{"formula": "calcium silver selenide CaAg₂Se₂", "sg": "P3̄m1", "xc": "DFT-PBEsol", "lowest zone-center optical phonon frequency (negative if imaginary) [cm-1]": 64.84}
{"formula": "intermetallic TaNi₂Al", "sg": "Fm3̄m", "case": "+0.5% (001) biaxial strain", "xc": "DFT-PBEsol", "lowest zone-center optical phonon frequency (negative if imaginary) [cm-1]": 124.7}
{"formula": "intermetallic MgY₂Ag", "sg": "P4/mmm", "xc": "DFT-HSE06", "lowest zone-center optical phonon frequency (negative if imaginary) [cm-1]": 87.94}
{"formula": "C49 ZrSi₂", "case": "[100] axis strained uniaxially by -1.5%", "xc": "PET-OMat-S (machine-learned potential)", "lowest zone-center optical phonon frequency (negative if imaginary) [cm-1]": 156.0}
{"formula": "In₃Al₂N₄Sb", "sg": "Imm2", "xc": "DFT-r2SCAN", "lowest zone-center optical phonon frequency (negative if imaginary) [cm-1]": 38.25}
{"formula": "copper gallium sulfide CuGaS₂", "sg": "P4̄m2", "case": "cell parameters taken from CuGaSe₂", "xc": "DFT-PBEsol", "lowest zone-center optical phonon frequency (negative if imaginary) [cm-1]": 78.63}
{"formula": "CdClI", "sg": "P3m1", "xc": "r²SCAN+rVV10", "lowest zone-center optical phonon frequency (negative if imaginary) [cm-1]": 81.00}
{"formula": "hafnium zirconium vanadium nitride Hf₂ZrVN₄", "sg": "Pmmm", "xc": "MACE-MPA-0 (machine-learned potential)", "lowest zone-center optical phonon frequency (negative if imaginary) [cm-1]": 71.69}
{"formula": "HfZr2C3", "sg": "P3m1", "case": "+0.8% biaxial strain in the (0001) plane", "xc": "DFT-HSE06", "lowest zone-center optical phonon frequency (negative if imaginary) [cm-1]": 81.72}
{"formula": "NbB4", "sg": "Immm", "xc": "DFT-PBEsol", "lowest zone-center optical phonon frequency (negative if imaginary) [cm-1]": 330.2}
{"formula": "BaSi2", "sg": "P4332", "xc": "MACE-MPA-0 (machine-learned potential)", "lowest zone-center optical phonon frequency (negative if imaginary) [cm-1]": 67.62}
{"formula": "TaAu5", "sg": "C2/m", "xc": "DFT-HSE06", "lowest zone-center optical phonon frequency (negative if imaginary) [cm-1]": 40.23}